amorphous silicon boron oxynitride (B/(Si+B) = 0.11, N/(N+O) = 0.1)
functional: r2SCAN+rVV10
remark: a learned potential made the glass; the cells have voids
ion-clamped dielectric constant: 2.31
static dielectric constant ε_0: 4.13

amorphous Ge21In15Te64
functional: r2SCAN+rVV10
remark: a learned potential made the glass
ion-clamped dielectric constant: 15.9
static dielectric constant ε_0: 30.4